Simulation summary

a film of trigonal Sb2Te (0001) on rhombohedral InGaZnO4 (11-20) was studied in r2SCAN+rVV10, where its minimum interfacial distance equals 2.11 angstrom and its interface dipole potential step ΔV equals -0.421 eV.
Within r2SCAN+rVV10, a film of fcc Au (100) on tetragonal ScPO4 (110) is found to have a minimum interfacial distance of 2.63 angstrom and an interface dipole potential step ΔV of 0.480 eV.
Within r2SCAN+rVV10, a film of cubic TiN (100) on cubic ZnGa2O4 (100) is found to have a minimum interfacial distance of 1.74 angstrom.
Within r2SCAN+rVV10, a film of tetragonal CuAl2 (211) on cubic AlSb (100), coincidence cell 2 is found to have a minimum interfacial distance of 2.39 angstrom and an interface dipole potential step ΔV of -0.192 eV.
Within r2SCAN+rVV10, a film of fcc Au (111) on rocksaline MgMoN2 (0001) is found to have a minimum interfacial distance of 2.78 angstrom and an interface dipole potential step ΔV of 1.74 eV.
a film of cubic YPt3 (100) on rock-salt MgO (100) was studied in r2SCAN+rVV10, where its minimum interfacial distance equals 2.35 angstrom and its interface dipole potential step ΔV equals 2.17 eV.
a film of tetragonal MoO2 (001) on rhombohedral Al2O3 (01-12), coincidence cell 4 was studied in r2SCAN+rVV10, where its minimum interfacial distance equals 1.85 angstrom and its interface dipole potential step ΔV equals -0.281 eV.
a film of fcc Au (100) on cubic KZnF3 (100) was studied in r2SCAN+rVV10, where its minimum interfacial distance equals 2.91 angstrom and its interface dipole potential step ΔV equals -0.0735 eV.